Formula  System  Theory  Remark  Result
N on O's site near the interface of amorphous SiO2 on amorphous InGaZnO4 (model 2)  6.4 Å into the amorphous InGaZnO4 from interface 1  r2SCAN  one site in one model; the glass itself may hold the carrier; includes a wider rearrangement of the stack; an unsure charge correction; the same calculation in HSE06 missed its lab check  +5/+4 CTL referenced to the VBM of amorphous InGaZnO4 0.06 eV
C_O-H complex near the a-HfO2/a-InGaZnO4 interface  1.0 Å into the amorphous InGaZnO4 from interface 2  HSE06  one site in one model; a metastable level; the glass itself may hold the carrier; this method missed its lab check  +2/+1 CTL referenced to the VBM of amorphous InGaZnO4 2.27 eV; 0/-1 CTL referenced to the VBM of amorphous InGaZnO4 2.12 eV
Ti_Al-H complex near the a-Al2O3/a-InGaZnO4 interface  1.3 Å into the amorphous Al2O3 from interface 1  HISS  one site in one model; the passivant doesn't stay bonded at the defect; its depth differs with its charge; the same calculation in HSE06 missed its lab check  +2/+1 CTL referenced to the VBM of amorphous InGaZnO4 2.75 eV